Task: estimate the r²SCAN result for cubic YMoAlC (F-43m).
Answer: formation energy -0.3 eV per atom

Task: estimate the r²SCAN result for AgAlS2 (P3m1).
Answer: formation energy -0.8 eV per atom

Q: What does r2SCAN+U+rVV10 give for tetragonal Sn<sub>2</sub>VO<sub>4</sub> (P4<sub>2</sub>/mbc)?
A: The formation energy is -1.9 eV per atom.

Task: estimate the r²SCAN result for hexagonal HfZn<sub>2</sub> (P6/mmm).
Answer: formation energy -0.3 eV per atom

Q: What does r²SCAN give for Ti2N2S (P-3m1)?
A: The formation energy is -1.6 eV per atom.

Task: estimate the r2SCAN+rVV10 result for Mg2Sc2Te5 (P-1).
Answer: formation energy -1.2 eV per atom

Q: What does r2SCAN+rVV10 give for triclinic Au<sub>2</sub>SbSe<sub>3</sub> (P-1)?
A: The formation energy is -0.1 eV per atom.

Task: estimate the r²SCAN result for triclinic Sr<sub>2</sub>Ca<sub>2</sub>MnTiGe<sub>2</sub>O<sub>12</sub> (P1).
Answer: formation energy -2.7 eV per atom